DFT results

- CuPt-ordered InGaSb2 in R3m, (11-20) surface, 11.4 Å film: HSEsol ionization potential (IP) 4.97 eV
- Sb2Se3, I substituting for Se (site 1 of 3) in a sheet, 8.33% I: WC (remark: doubtful) ionization potential (IP) 4.40 eV
- ordered GaTe₀.₅Se₀.₅, neutral Ga-on-Se antisite defect (Ga_{Se}) in a sheet, 36-atom cell: HSEsol (remark: doubtful) ionization potential (IP) 5.19 eV
- ilmenite-type ZnSnO₃, (0001) surface, 19.1 Å film: DFT-PBE ionization potential (IP) 6.86 eV
- ordered Mg₀.₅Zn₀.₅Se, slab model of the (11-20) surface, about 8 Å thick, with Te for the outermost Se: DFT-PBEsol ionization potential (IP) 5.94 eV
- GeBi₂Te₄ in R-3m, freestanding sheet, 1 layer: SCAN ionization potential (IP) 5.29 eV
- NaAgClBr in R3m, (11-20) surface, 4.1 Å film: DFT-PBEsol ionization potential (IP) 5.83 eV
- BiScSTe₂, freestanding sheet: HSE03 (remark: doubtful) ionization potential (IP) 6.20 eV
- ordered Ga₀.₅Al₀.₅P in P3m1, (11-20) surface, 9.7 Å film: HSE06@PBE ionization potential (IP) 6.08 eV
- BeHgZnTe₃ (beryllium mercury zinc telluride) in Cm, (010) surface, 6.4 Å film: PBE+D3(BJ) ionization potential (IP) 5.16 eV
- InI (indium iodide) in Cmcm, (100) surface, 7.1 Å film: DFT-r2SCAN ionization potential (IP) 5.39 eV
- ordered Cd₀.₅Zn₀.₅Te in R3m, (11-20) surface, 9.0 Å film: HSE06@PBE ionization potential (IP) 5.75 eV